Computed values

Calculations on CsLuScThTe2 (P4mm) with DFT-r2SCAN yield a calculated density of 7.37 g cm⁻³, a ΔE vs. competing phases of 100 meV per atom, a cohesive energy of 4.20 eV/atom and an electronic DOS g(E_F) of 0.66 per eV per atom.
Calculations on Ti3Au2C2 (titanium gold carbide) (R-3m) with r²SCAN, Reuss's bound at 300 K yield a B_R (300 K, r2SCAN) of 166.4 GPa.